- bare monoclinic HfO2(-111), ordered monolayer of the sulfonic acid C6H6O3S (R-SO3H → RSO3* + H*, R = phenyl, H* on a surface anion): rev-vdW-DF2 (remark: not checked against measurements; a small difference, which magnifies errors) grafting energy per additional molecule between grafting densities of 2.29 and 4.58 nm⁻² (negative = favourable) -1.6 eV
- bare W(110) slab, inhibitor layer of trimethylamine (bound by NMe3 → C3H8N* + ½ H2), 1.48 nm² surface unit cell: r2SCAN+rVV10 (remark: this method missed its lab check on layers' densities and losses) reaction energy per added molecule from 0 to 0.7 per nm² -1.50 eV, reaction energy per added molecule from 0.7 to 1.3 per nm² -1.34 eV, reaction energy per added molecule from 1.3 to 2 per nm² -1.13 eV, reaction energy per added molecule from 2 to 2.7 per nm² -1.19 eV